DFT results

NdMg2La in Fm-3m was studied in r2SCAN (remark: not the ground state), where its net magnetization equals 1.15 Bohr magnetons per atom.
Within PBEsol, NpCo₂ in Fd3̄m ((001) plane strained biaxially by +1.5%) is found to have a net magnetization of 0.00 Bohr magnetons per atom.